{"compound": "β-Si3N4(0001) with 6.0 NH2 and 6.0 NH per nm²", "system": "Si atom (in C4H12N2Si; bonded to H and 2 N, and to N of the surface) of the adsorbed product of the step N-SiH(NMe2)2* + H → N-SiH(NMe2)(NMeCH2)* + H2 (earlier: SiH(NMe2)3 binds at N-H and loses NMe2 as HNMe2), coverage 0.67 per nm²", "method": "r2SCAN ΔSCF on r2SCAN+rVV10 geometries", "remark": "not checked against measurements; the product may have lower forms", "core-level Si 2p3/2 binding-energy shift relative to Si bonded to H and 3 N in gaseous SiH(NMe2)3 [eV]": -1.02, "initial-state part of the Si 2p3/2 shift (relative to Si bonded to H and 3 N in gaseous SiH(NMe2)3) [eV]": -0.06, "final-state (screening) part of the Si 2p3/2 shift (relative to Si bonded to H and 3 N in gaseous SiH(NMe2)3) [eV]": -0.96}
{"compound": "clean monoclinic ZrO2(-111) surface", "system": "Si atom (in Br3Si; bonded to 3 Br, and to O of the surface) of reacted SiBr4 (split into Br3Si (on O and Zr) and Br (on Zr)), coverage 0.75 per nm²", "method": "r2SCAN ΔSCF on r2SCAN+rVV10 geometries", "remark": "not checked against measurements; other products may be lower", "Si 2p3/2 CLS relative to Si coordinated to 4 Br in an isolated SiBr4 molecule [eV]": -1.14, "Si 2p3/2 CLS in the initial-state approximation, relative to Si bonded to 4 Br in an isolated SiBr4 molecule [eV]": -0.27, "Si 2p3/2 BE shift due to final-state effects, referenced to Si with 4 bonded Br neighbors in SiBr4 vapor [eV]": -0.87}